Simulation summary

Formula	Case	Functional	Remark	Mn 2p3/2 BE (vs. E_vac of the adsorbate-free surface, one-point calibration to experiment) [eV]
hydroxylated α-cristobalite SiO₂(101) (single silanols, 4.9 OH/nm²)	Mn atom (in C5H5Mn; bonded to 5 C, and to 2 O of the surface) of the adsorbed product of the step O-H* + MnCp2 → O-Mn(C5H5)* + CpH, surface concentration Γ = 0.61 nm⁻²	PBEsol ΔSCF on r2SCAN+rVV10 geometries	its lab check passed, but had no case like this; its calibration, in a metal, may not carry over; the product may have lower forms; less sure, as electrons probably drifted into a level that the hole pulls down; about the mean of a spin-split line; less sure for a transition metal in a compound	646.23